With HSE06 on r²SCAN+rVV10 geometries, we obtain for wurtzite AlN alloyed with Sc at 25% of the cation sites (stress-free, one quasi-random Al36Sc12N48 cell, uniform polarization reversal through the layered hexagonal structure) a theoretical E$_{g}$ (at the transition state) of 3.15 eV.
With G0W0@PBEsol on r²SCAN+rVV10 geometries, we obtain for HfBa$_{2}$O$_{4}$ (I4/mmm, no. 139) (remark: not checked against measurements) a theoretical E$_{g}$ of 5.23 eV.
With HSE, we obtain for the P21/c monoclinic phase of Hf$_{0.5}$Zr$_{0.5}$O$_{2}$ with Ce dopants occupying 6.25% of cation sites (stress-free, one quasi-random Hf15Zr15Ce2O64 cell) (remark: not checked against measurements) a theoretical E$_{g}$ (counting any defect levels) of 4.19 eV.
With HSE06 on r²SCAN+rVV10 geometries, we obtain for zinc blende ZnO with Na on 16.7% of the cation sites and Al on 16.7% of the cation sites (stress-free, one quasi-random Zn32Na8Al8O48 cell) (remark: this method missed its lab check) a theoretical E$_{g}$ (counting any defect levels) of 2.63 eV.
With HSE06 on r²SCAN+rVV10 geometries, we obtain for Y-doped monoclinic HfO$_{2}$ (P21/c) with Y on 6.25% of cation sites and charge-compensating vacancies on 1.56% of O sites (clamped to the polar phase's (111) plane at +3% biaxial strain, in its own lowest orientation, one quasi-random Hf30Y2O63 cell) (remark: not checked against measurements) a theoretical E$_{g}$ (counting any defect levels) of 5.21 eV.
Calculations on rocksalt MgO with 4 Mg replaced by Be in a supercell of 16 formula units (one quasi-random cell, (111) film clamped to the lattice of NbN, space group P1) with DD-PBE0 on r²SCAN+rVV10 geometries (remark: not checked against measurements; the rock-salt cell is probably only metastable; the rock-salt cell is far from its ideal form; for one orientation of the dopants) yield a theoretical E$_{g}$ of 6.88 eV.
Calculations on a bulk Hf$_{0.5}$Zr$_{0.5}$O$_{2}$ crystal with the polar Pca2_1 structure (ordered alloy, stress-free) with r²SCAN+rVV10 (remark: not checked against measurements) yield a theoretical E$_{g}$ of 4.59 eV.
Calculations on the 180° DW on (31$\bar{4}$0) in wurtzite-type MgS (an IDB* with a kink every 3½ cells, whose step moves those kinks) with r²SCAN+rVV10 (remark: not checked against measurements; small changes of the gap are unreliable) yield a theoretical E$_{g}$ (of a single domain, on the supercell's k-mesh) of 4.12 eV, a theoretical E$_{g}$ (with the walls, on the supercell's k-mesh) of 4.06 eV, a valence band maximum relative to that of a single domain of 0.07 eV and a CBM relative to the single-domain CBM of 0.01 eV.
Calculations on wurtzite GaN with Ge on 12.5% of the cation sites and compensating vacancies on 4.17% of the cation sites (stress-free, one quasi-random Ga40Ge6N48 cell) with HSE06 on r²SCAN+rVV10 geometries (remark: this method missed its lab check) yield a theoretical E$_{g}$ (counting any defect levels) of 2.17 eV.
With HSE06 on r²SCAN+rVV10 geometries, we obtain for vacancy-compensated Mg-doped Pca2₁ HfO$_{2}$, Mg on 3.12% of cation sites and vacancies on 1.56% of O sites ((001) film at -3% biaxial strain, one quasi-random Hf31MgO63 cell) (remark: not checked against measurements) a theoretical E$_{g}$ (counting any defect levels) of 5.37 eV.
Calculations on wurtzite Al$_{0.67}$Sc$_{0.33}$N alloyed with La at 8.33% of the cation sites ((0001) film at -2% biaxial strain, one quasi-random Al28Sc16La4N48 cell, uniform polarization reversal through the layered hexagonal structure) with HSE06 on r²SCAN+rVV10 geometries yield a theoretical E$_{g}$ (at the transition state) of 2.21 eV.
Calculations on a stack of MoSe2, WSe2 and WSe2 (bottom to top) in AbA BaB CbC stacking (sites lettered from the bottom, anions in capitals, strained to a common lattice) with HSE06 on r²SCAN+rVV10 geometries (remark: not checked against measurements) yield a theoretical E$_{g}$ of 1.55 eV.